Computed values

At the PBEsol level, the (10-10) face of MnNiTe2 [P-3m1] (6.9 Å film) shows an average DOS within approximately ±0.2 eV of the Fermi level of 0.604 states/eV per atom, a spin polarisation of the electronic states near the Fermi level of 4.59 % and a maximum local spin moment of 3.419 μ_B.
At the r²SCAN level, a neutral hydrogen interstitial defect (H_{i}) in bcc niobium metal (32-atom cell, from the pure elements) shows a defect formation energy of -0.51 eV.
At the PBEsol level, the (11-20) face of MoOs [P-6m2] (8.3 Å film) shows a WF of 4.40 eV.
At the HSE06@PBE level, the (11-20) face of Zn2SSe [P3m1] (5.8 Å film) shows an EA of 3.16 eV.
At the PET-OMat-S (machine-learned potential) level, TaSi3C4 [P3m1] shows a formation energy of -0.07 eV/atom.
According to PBE0@PBE, GaAlN2 [P3m1] has a theoretical largest energy gap near the Fermi level of 4.890 eV and a theoretical E_LUMO − E_HOMO of 4.890 eV.
At the PBE+U level, vanadium substituting for tungsten in zinc tungstate [F-43m] (12.5% V) shows a net spin magnetic moment per cell of 1 μ_B and a maximum local spin moment of 0.265 μ_B.
At the PET-OMat-S (machine-learned potential) level, Mn2Fe2Ni3Pt9 [I4/mmm] shows a formation energy of -0.28 eV/atom.
According to HSEsol, the (110) face of Mg3ZnO4 [P4/mmm] (6.3 Å film) has an EA of 1.85 eV.
At the HSE06 level, NbVO5 [Cm] shows a theoretical largest energy gap near the Fermi level of 3.188 eV and a theoretical E_LUMO − E_HOMO of 3.188 eV.
According to LDA, a neutral silicon-on-germanium antisite (SiGe) (site 2 of 5) in SiGe5N8 [Pm] (28-atom cell, from the pure elements) (remark: doubtful: it includes the strain energy of another functional's geometry) has a defect formation energy of -2.09 eV.
At the PET-OMat-S (machine-learned potential) level, the (100) face of ScNbSi2 [Pmn2_1] (5.5 Å film) shows a surface formation energy of 1.64 J/m2.